Calculated properties

Calculations on the reaction Ge(GeH₃)(OH)₂-GeH₃ + HF₂⁻ (Ge-Ge cleavage, aqueous, Ge cluster model) (no explicit water beyond the model, etchant concentration 1 mol·L⁻¹, associative mechanism) with PBE0-D3(BJ)/SMD//B3LYP-D4 (remark: this method missed its lab check; the change with temperature is unreliable; with so few waters the barrier may be far off; ωB97M-V's barriers for Ge and SiGe are far above those from measured etch rates) yield a log10 of the reaction rate per bond in 1/s from the Eyring equation at 80 °C with 1 M etchant of -3.4.
Calculations on a recoil event initiated on the silicon sublattice of silicon dioxide (180-atom α-quartz-type supercell at 0 K, 35.7 eV transferred to a primary knock-on atom with 4 bonded O neighbors, impulse tilted approx. 3° from [101̄0] and 50° from the direction toward one of them, O atom at forward distance 4.0 Å and perpendicular distance 1.0 Å, individual trajectory) with r2SCAN molecular dynamics yield a time at which the potential energy reaches its maximum of 31.3 fs, a recoil atom displacement at peak potential energy of 3.29 Å, a minimum O–O pair separation r_min attained in the simulation box of 2.16 Å, a closest approach between any oxygen atom and any silicon atom in the cell of 1.34 Å and a minimum Si–Si pair separation r_min attained in the simulation box of 1.84 Å.
With r2SCAN+rVV10, we obtain for the reaction Ta-O + HBr → Ta-Br + H-O of one molecule with one Ta-O bond in Ta₂O₅ (amorphous) (at one 1.9 Å bond picked for a low transition state and for a low product, with the attacked Ta bonded to 5 O, and the leaving O to 2 Ta at an angle of 147° to the bond, before the molecule comes) (remark: a learned potential made the glass) a net charge on the attacked Ta by Bader partitioning of 2.93 e and a QTAIM charge of the leaving O atom of -1.17 e.
Calculations on gaseous VBr (name: vanadium monobromide) with binary-encounter-Bethe (BEB) theory on Hartree-Fock orbitals with an ωB97M-V threshold (remark: not checked against measurements; its ionization threshold is unsure) yield a k_iz (Maxwellian, T_e = 2 eV) of 1.1e-15 m³/s, a k_iz (Maxwellian, T_e = 3 eV) of 6.1e-15 m³/s, a k_iz (Maxwellian, T_e = 5 eV) of 2.7e-14 m³/s and a k_iz (Maxwellian, T_e = 10 eV) of 1e-13 m³/s.
With r2SCAN with half a core hole, we obtain for an O atom (neighbours Ga at 1.90 Å (which has 4 O), In at 2.28 Å (5 O), In at 2.34 Å (6 O), In at 2.35 Å (5 O); 2.48 Å from the defect) at an O vacancy (charge 0; the missing O was bonded to 4 In; nearest metals In at 1.7 Å, In at 2.1 Å, In at 2.1 Å, In at 2.3 Å and Ga at 3.3 Å) in amorphous indium gallium zinc oxide with an atomic ratio of In:Ga:Zn = 3:2:1 (remark: such values missed their lab check; a learned potential made the glass) an O K-edge absorption onset shift relative to the same atom without the defect of -0.60 eV and an O K-edge XANES centroid shift (same atom, with defect minus without) of -0.27 eV.
With HSE06 on r2SCAN geometries, we obtain for α-Ga2O3 (R-3c) with Mo on 6.25% of the Ga sites (2.6×10²¹ cm⁻³) (periodic array of neutral dopants, at the undoped r2SCAN lattice, no spin-orbit coupling) (remark: not checked against measurements) a calculated bandgap of the undoped material of 4.616 eV.
Calculations on an ordered monolayer of the aminosilane C10H17NSi (O-H* + R-SiMe2(NMe2) → O-SiMe2R* + HNMe2, R = phenyl) on hydroxylated wurtzite ZnO(0001), with 5.6 bridging OH per nm² with optB88-vdW on rev-vdW-DF2 geometries (remark: not checked against measurements; the polar slab has an unscreened field; a small difference, which magnifies errors; at one density or more, includes a rearrangement of the surface) yield a reaction energy per additional molecule as coverage goes from 2.22 to 2.77 nm⁻² (negative if favourable) of -0.9 eV.
Calculations on Cl_O-doped cubic SrTiO₃ (Pm-3m) at 2.08% O-site occupancy (1.0×10^21 cm^-3) (periodic dopants in charge state q = 0, undoped lattice parameters from r2SCAN, w/o SOC) with TASK on r2SCAN geometries (remark: not checked against measurements; forms that distort the whole host were lower) yield a Fermi level position with respect to the conduction band edge (E_F − E_c) of 0.142 eV.
With DFT-r2SCAN, we obtain for cubic lithium fluoride (space group Fm3̄m, #225) (under [111] uniaxial tensile stress) (remark: past the first instability in r2SCAN) a true tensile stress σ at ε = 47.5% of 38.3 GPa, a true tensile stress σ at ε = 50% of 38.1 GPa, a true tensile stress σ at ε = 52.5% of 38.1 GPa, a true tensile stress σ at ε = 55% of 37.9 GPa and a true tensile stress σ at ε = 57.5% of 37.3 GPa.
Calculations on the etch step ClF3(g) → ClF (on 1 Si) + 2 F (each on 1 Si) (ClF3 breaking its Cl-F bond) on β-Si₃N₄(0001) surface without terminating groups (supercell cross-section 1.50 nm²) with r2SCAN+rVV10 (remark: the surface is metastable, as it has a lower form) yield a zero-point energy correction to the reaction energy relative to the separated reactants of 0.03 eV.
Calculations on an unsupported (101) nanosheet comprising 6 cationic layers of t-ZrO₂ (P42/nmc) (Miller indices on a 3.6 × 3.6 × 5.2 Å lattice, bare, 1 Sn dopant(s) on Zr sites per 45 Å², dopants in the first cation plane) with r2SCAN on r2SCAN+rVV10 geometries (remark: not checked against measurements) yield a solution energy (taking up rutile SnO2 and giving off monoclinic ZrO2) of 0.363 eV per Sn and a change in vacuum-level offset upon doping (face nearer the dopants minus far face) of -0.01 eV.
With optB88-vdW on rev-vdW-DF2 geometries, we obtain for an ordered monolayer of the thiol C12H23F3S (R-SH → RS* + ½ H2, R = 12,12,12-trifluorododecyl) on adsorbate-free NiAl(110) (grafting density 2.89 molecules/nm², 1 per simulation cell) (remark: not checked against measurements; noisy by about 0.05 eV) a work function Φ of the uncoated substrate of 4.90 eV.
Calculations on a Si atom (in Cl5Si2; bonded to 2 Cl and Si, and to O of the surface) of the adsorbed product of the step O-H* + Si2Cl6 → O-Si(SiCl3)Cl2* + HCl (SiCl3 = trichlorosilyl) on GaAs(110), with one OH on each top Ga and one H on each top As (coverage 0.74 per nm²) with HSE06 ΔSCF on r2SCAN+rVV10 geometries (remark: its lab check passed, but had no case like this; the surface is metastable, as it has a lower form; the product may have lower forms) yield a Si 2p3/2 core-level binding energy (CLBE, from the surface's pre-adsorption vacuum level, aligned to one measured peak) of 107.41 eV.
Calculations on a silver interstitial in FeSi-type ruthenium monosilicide (space group P2₁3, #198) with DFT-HSE06 (remark: a lower state may be missing; this method missed its lab check) yield a lowest stable charge state of -1 e.
Calculations on a surface Co atom (bonded to H and 9 Co; level with the adsorbate-free surface's top heavy atom; one of 3 alike) beside the adsorbed product of the step SiHMe3 → SiMe3* + H* on uncovered (0001) face of cobalt (at a coverage of 1.19/nm²) with r2SCAN+rVV10 (remark: the product may have lower forms) yield a Co–H bond length of 1.73 Å, a minimum Co–Co bond length of 2.41 Å and a longest Co–Co bond length of 2.47 Å.
With optB88-vdW//rev-vdW-DF2, we obtain for SiH₃SiH₂ on Si-terminated NbSi₂(101̄2) with 5.2 I atoms per nm² preadsorbed (cell cross-section 1.53 nm^2) (remark: the same calculation in rev-vdW-DF2 missed its lab check on clean surfaces; the layer rearranges into a higher form than its reference, and a lower one may exist; an adsorbed state may be short-lived; the clean surface was searched harder than the layer) an adsorption energy penalty vs. the clean surface (positive = weaker binding) of 0.27 eV.
With DD-PBE0 on HSE06 geometries, we obtain for a pair made of scandium at the hafnium position and an oxygen vacancy in o-hafnium dioxide (space group Pca2₁, #29) (net charge +2, electron spin 1/2, host O site with 3 bonds to Hf averaging 2.10 Å, symmetry close to C1) (remark: the electron may be partly the host's own) a sum of Hf atomic spin populations of -0.03 electrons, a sum of O atomic spin populations of 1.03 electrons and a sum of Sc atomic spin populations of -0.01 electrons.
With r2SCAN on r2SCAN+rVV10 geometries, we obtain for a free-standing (101) film of 8 cation layers cut from polar orthorhombic (Pca21) ZrO2 (polar axis c, with 4 H2O taken up on each face and 1 × (H⁺ taken off on the positive face and H⁺ added on the negative face) per 37 Å² cell) (remark: not checked against measurements; some molecules are loosely bound and turn easily; sensitive to the arrangement of H) a vacuum level difference between the polar faces (positive minus negative) of 1.16 eV.
With HSE06-D3(BJ)//r2SCAN+rVV10 with a CCSD(T) cluster correction, we obtain for the etch step (*Si)3Si• + PF5(g) → (*Si)3SiF + PF4(g) (the dangling bond taking F from PF5) on Si(111) with one F on each top Si atom (1.15 nm^2 surface supercell) (remark: not checked against measurements; a structure isn't fully relaxed) a ΔE_ads before reaction (negative if bound) of -0.21 eV, a ΔE_r from isolated reactants to desorbed products of 0.06 eV and a ΔE from separated reactants to adsorbed products, prior to desorption of -0.12 eV.
Calculations on a pair made of calcium at the yttrium position and zirconium at the yttrium position in cubic yttrium(III) oxide (ground-state structure at each charge state q) with DFT-HSE06 (remark: the supercell may bias an open shell's anisotropy; not checked against measurements) yield a CTL (+1/0) referenced to the valence band edge, cell volume changed hydrostatically by -1.5% of 0.381 eV, a CTL (+1/0) referenced to the valence band edge, cell volume changed hydrostatically by +1.5% of 0.416 eV, a charge transition level ε(+1/0) relative to the VBM at -2% biaxial strain in the (001) plane, most favorable defect orientation of 0.374 eV, a charge transition level ε(+1/0) relative to the VBM at +2% biaxial strain in the (001) plane, most favorable defect orientation of 0.428 eV, a thermodynamic transition level (+1/0) relative to the valence band maximum, uniaxial stress along [110] giving -1% strain, energetically preferred orientation of 0.399 eV and a thermodynamic transition level (+1/0) relative to the valence band maximum, uniaxial stress along [110] giving +1% strain, energetically preferred orientation of 0.397 eV.
With PBEsol on HSE06 geometries, we obtain for a vacancy of O next to a vacancy of O in θ-Al2O3 (space group C2/m) (charge +1, spin 1/2, on the O site with 3 Al at a mean 1.83 Å and the O site with 3 Al at a mean 1.79 Å, about C1 symmetry, nucleus: Al with 2 O at 1.78 to 1.81 Å, with the most spin) (remark: this charge is never the stable one) a site spin magnetisation (Voronoi-cell integration) of 0.281 electrons.
With DFT-HSE06, we obtain for ruthenium at the magnesium position in cubic ordered Mg₀.₂₅Zn₀.₇₅Se (space group P4̄3m, #215) (alloy with an ordered atomic arrangement) (remark: less sure for a partly filled d or f shell; the host's gap may be too narrow) a (+1/+2) charge transition level above the VBM of 0.57 eV, a (+1/+2) charge transition level below the CBM of 2.07 eV, a (0/+1) charge transition level above the VBM of 0.98 eV, a (0/+1) charge transition level below the CBM of 1.66 eV, a (-1/0) charge transition level above the VBM of 1.98 eV and a (-1/0) charge transition level below the CBM of 0.66 eV.
Calculations on Si₂H₆* → SiH₃SiH₂* + H* on Ir(211) precovered with 1.6 hfac nm⁻² (1.82 nm² cell, hfac: hexafluoroacetylacetonate) with harmonic transition-state theory on r2SCAN+rVV10//rev-vdW-DF2 (remark: the same calculation in rev-vdW-DF2 missed its lab check on clean surfaces' barriers; any barrier to entering the layer is left out) yield a log10 of the reactive sticking coefficient at 300 °C, neglecting site blocking by the layer of -1.0.
Calculations on a single W adatom on Mo(110) with Mn in a quarter of its top layer with DFT-PBEsol (remark: the added element's arrangement is assumed) yield a nearest Mn neighbor distance at the minimum-energy binding site of 2.21 Å, an adatom z coordinate at its ground-state site, with the clean surface's topmost atom at z = 0 of 1.51 Å, a Bader charge in the ground-state adsorption site of -0.13 e and an abs(μ_spin) on the adatom (Hirshfeld, lowest site) of 0.01 μB.